Formula & Symmetry & Case & Method & Result \\
\hline
Sn3GeO8 & Cmmm & - & MACE-MPA-0+D3(BJ) (machine-learned potential) & average volume per atom 12 Å3/atom \\
CdPbRb$_2$Cl$_6$ & P4/mmm & at 4.5 GPa & HSE06@PBE & theoretical smallest direct gap 2.374 eV \\